r2SCAN+D3(BJ) gives an ultrathin sheet of monoclinic HfTaSe₂Te₂ in P2/m, monoclinic (2-layer) a work function Φ of 4.7 eV. DFT-HSE06 predicts that a (110)-oriented surface of tetragonal InAu₂Sb in P4/mmm, tetragonal (slab thickness = 8.4 Å) (remark: doubtful) has a work function Φ of 4.2 eV.